Simulation summary

| crystal | symmetry | functional | remark | highest phonon wavenumber at q = 0 (without LO–TO splitting) [cm⁻¹] |
|---|---|---|---|---|
| Ag2ZnGeS3Te | Cm | r2SCAN | without LO-TO splitting | 364 |
| Al3Fe2Mn | #123 | PBEsol | without LO-TO splitting | 354 |